| compound | space group | case | method | remark | result |
|---|---|---|---|---|---|
| amorphous indium gallium zinc oxide with an atomic ratio of In:Ga:Zn = 3:2:1 | - | O atom (bonded to 3 In and 1 Ga at 1.88 to 2.35 Å), defect-free, quenched sample 1 | LAK on r2SCAN geometries | such values missed their lab check; a learned potential made the glass | ¹⁷O C_Q 1.56 MHz |
| amorphous indium gallium zinc oxide with an atomic ratio of In:Ga:Zn = 10:1:1 | - | O atom (neighbours Ga at 1.85 Å (which has 5 O), In at 2.13 Å (5 O), In at 2.20 Å (5 O), In at 2.21 Å (6 O); 2.43 Å from the defect) at interstitial H (charge -1; as H on metal; nearest metals In at 2.0 Å, In at 2.0 Å, In at 2.5 Å, In at 3.0 Å and Zn at 3.1 Å) | LAK ΔSCF on r2SCAN geometries | not checked against measurements; a learned potential made the glass; usually not the lowest form at this charge; without the cell's charged background, about 0.2 eV higher per unit of positive charge | ΔBE(O 1s) relative to the O mean in the defect-free film -0.08 eV |
| Ni$_{4}$LuB | P6/mmm, hexagonal | - | r2SCAN with spin–orbit coupling | not checked against measurements | electron-phonon coupling parameter 0.240; electron–phonon transport coupling parameter λ$_{tr}$ for current along a 0.226; transport electron-phonon coupling strength λ$_{tr}$ for current along c 0.243; logarithmic average phonon frequency ω$_{log}$ 18.1 meV |
| amorphous Si3N4 with 4.3 NH2 and 4.3 NH per nm² | - | H2 adsorbed on a full inhibitor layer of butanoic acid (bound by nPrCOOH + NH2* → C4H7O2* + NH3; 4.3 per nm²), 1.16 nm² cell | HSE06-D3(BJ)//r2SCAN+rVV10 | r2SCAN+rVV10 missed its lab check on layers' densities and losses; one patch of a glass that a learned potential made; the slab has a lower form | non-dissociative adsorption energy (negative if bound) -0.12 eV |
| gaseous Ga(tBu)2 | - | name: bis(tert-butyl)gallium | ωB97M-V without VV10//ωB97X-D3(BJ) | - | total dipole moment 0.50 D |
| product complex of the gas-phase protolysis CoCp(CO)2 + CH3OH → Co(CH3O)(CO)2 + CpH | - | singlet | ωB97X-D3(BJ) | - | length of the Co–C bond that is cleaved in the reaction 2.01 Å; Mayer bond order of the Co–C bond broken in the reaction 2.32; length of the H–O bond that is cleaved in the reaction 4.52 Å; Mayer bond order of the H–O bond broken in the reaction 0.00; separation of the cobalt and oxygen atoms between which the reaction forms a bond 1.90 Å; Mayer bond order of the Co–O bond formed in the reaction 0.80 |
| Si-O bond-breaking step in wet etching of low-k SiCOH (modeled by the Si(CH$_{3}$)(OH)$_{2}$-OH cluster) by aqueous HF$_{2}$⁻ | - | 3 further explicit waters, etchant at 1 mol/L, an alternative to the lowest path found, associative path | PBE0-D3(BJ)/SMD//B3LYP-D4 | this method missed its lab check | Gibbs free energy barrier at 25 °C (largest rise from the reactants or any preceding minimum) 70.4 kJ/mol |
| near-interfacial V_O in an amorphous Al$_{2}$O$_{3}$/SiO$_{2}$ bilayer, both layers amorphous | - | 1.4 Å into the amorphous SiO2 from interface 2, at a site bonded to 1 Al + 1 Si | HSE06 | one site in one model; this method missed its lab check | a$_{iso}$ (29Si, atom with the most spin, q = +1) -961.4 MHz |
| hydroxylated m-HfO$_{2}$($\bar{1}$11) surface (OH coverage: 2.3 nm⁻² terminal, 2.3 nm⁻² bridging) | - | band of the O-H stretch of OH bonded to Hf (one mode per cell) at the reacting site before the step O-H* + SiMe2(NMe2)2 → O-SiMe2(NMe2)* + HNMe2, 1.3 nm² cell | PBEsol | not checked against measurements; rough, from few k-points | integrated IR absorption intensity per cell, summed over both in-plane polarisations 9.7 km/mol |
| Ti | P6$_{3}$/mmc, hexagonal | alternating A- and B-type close-packed steps on the (0001) surface, unreconstructed, one layer high, from the vicinal (01-14) surface with terraces 5.0 Å wide, mean of two alternating steps | RPBE on rescaled PBEsol geometries | such dipoles came out smaller than the few measured ones | step-edge dipole p$_{step}$ per unit cell along the step (positive if the work function drops) 0.342 D |
| O vacancy in a TiN(001)/monoclinic ZrO$_{2}$(010)/TiN(001) stack | - | 2.0 Å from the electrode's outer plane at interface 2, at a site bonded to 1 Ti + 2 Zr, 9.2×10¹³ per cm² | LAK | one site in one model; includes a wider rearrangement of the stack; not checked against measurements | defect formation energy at the electrode Fermi level, referenced to O$_{2}$ molecules 5.16 eV; scavenging energy to move this site's O into the electrode (negative if favourable) (on an inner site of the electrode's N in its middle plane, which is pushed towards the interface or into it) 6.80 eV; energy cost of moving oxygen from this site into an existing nitrogen vacancy in the electrode (negative when favourable) 0.69 eV; interface segregation energy of O from this site, nearer interface (negative if favourable) -0.60 eV |
| tetragonal WSi$_{2}$(110)/TiN(111) CSL heterointerface (N-terminated TiN) with interstitial F | - | one solute atom per 0.71 nm², matched at 4:9 surface cells, rotated by 0.2°, TiN strained by 1.2% and 0.4% | r2SCAN | not checked against measurements; an idealized interface, with no sites tried inside the TiN | segregation energy at the most stable site, relative to an interstitial site in bulk WSi$_{2}$ (negative = favourable) -6.01 eV |
| Si–O bond rupture in the Si(OSiH$_{3}$)$_{2}$(NH$_{2}$)-OSiH$_{3}$ cluster model of silicon oxynitride on reaction with H2O in aqueous medium | - | 3 further explicit waters, in pure water, associative path | PBE0-D3(BJ)/SMD//B3LYP-D4 | this method missed its lab check; the change with temperature is unreliable | log10 of the Eyring rate constant per bond (s⁻¹) in pure water at 80 °C 0.0; log10 of the Eyring rate constant per bond (s⁻¹) in pure water at 160 °C 0.4 |
| H-Ge(100) surface (2×1, 1 H on each dimer atom) | - | etch step (*Ge)2(*GeH)GeF + H2O(g) → (*Ge)2GeF(OH) + *GeH2 (H2O breaking the Ge-Ge dimer bond), 1.28 nm² cell | r2SCAN+rVV10 | so low a frequency is only rough | lower bound on the wavenumber of the unstable (imaginary) mode at the TS 113 cm^-1 |
| Y,F-codoped t-ZrO$_{2}$ (P42/nmc) with 12.5% Y on the cation sublattice and 6.25% F on the anion sublattice | - | stress-free, one quasi-random Zr28Y4O60F4 cell | LDA | the same calculation in r2SCAN+rVV10 missed its lab check | relative energy with respect to the ferroelectric Pca2_1 phase -5.1 meV per formula unit |
| InGaZnO$_{4}$ with an amorphous structure | - | In atom (bonded to 5 O; 3.75 Å from the defect) at an O vacancy (charge 0; the missing O was bonded to 2 In and 1 Ga; nearest metals Ga at 1.7 Å, In at 1.9 Å, In at 2.7 Å, In at 3.5 Å and In at 3.6 Å) | LAK on r2SCAN geometries | such values missed their lab check, which had only other elements; a learned potential made the glass | C_Q (e²qQ/h) of ¹¹⁵In -170 MHz |